r²SCAN gives an O atom (bonded to 1 In, 1 Ga and 2 Zn; 3.24 Å from the defect) at an O vacancy (charge 0; the missing O was bonded to 1 Ga and 2 Zn; nearest metals Ga at 1.5 Å, Zn at 1.7 Å, Zn at 2.8 Å, In at 3.1 Å and Ga at 3.6 Å) in amorphous InGaZnO4 of low density (4.75 g/cm³) (remark: not checked against measurements; a learned potential made the glass; with the core hole its sign may differ) an initial-state ΔBE(O 1s) vs. the O mean in the defect-free film of 0.53 eV and an initial-state O 1s core-level binding energy shift relative to the same atom in the defect-free structure of -0.22 eV.